Simulation summary

third transition state in the aqueous cleavage of the Ge-Ge bond of GeH2(OH)-GeH3 (a cluster model of germanium) by water (helped by NH3), 3 further explicit waters, etchant at 1 mol/L, associative path; at this point: H transfer | ωB97M-V/SMD//B3LYP-D4 | intrinsic atomic orbital charge on the central Ge: 1.13 e | intrinsic atomic orbital charge on the leaving Ge: -0.09 e
the third transition state in the aqueous cleavage of the Ge-Si bond of Ge(SiH3)(OH)2-SiH3 (a cluster model of SiGe) by HF, 6 further explicit waters, etchant at 1 mol/L, associative path; at this point: 2 H transfers | ωB97M-V/SMD//B3LYP-D4 | intrinsic atomic orbital charge on the central Ge: 1.38 e | intrinsic atomic orbital charge on the leaving Si: -0.04 e